First-principles data

[r2SCAN meta-GGA] low-density amorphous InGaZnO4 (4.75 g/cm³), Ga atom (bonded to 4 O at 1.83 to 1.91 Å), defect-free, melt-quenched sample 7 (remark: such values missed their lab check; a learned potential made the glass): quadrupole coupling C_Q of ⁷¹Ga = 18.0 MHz, field-gradient asymmetry η = 0.67